| formula | symmetry | theory | result |
|---|---|---|---|
| ZnSn2Sb | I-42d | r2SCAN+rVV10 | shear modulus 5 GPa; Young's modulus 16 GPa |
| Li3BaCaPN4 | P21 | DFT (r2SCAN) | static dielectric constant 15.2 |
| Pb3Ti2O7 | Cmc21 | HSE06+D3 | calculated least direct gap 3.46 eV; calculated band gap with spin-orbit coupling 3.15 eV; density 8.65 g/cm³; energy above competing phases 42 meV/atom |
| Ag32Cu15Ga2O4(PO4)15 | P1 | DFT (r2SCAN) | formation energy -1.23 eV per atom |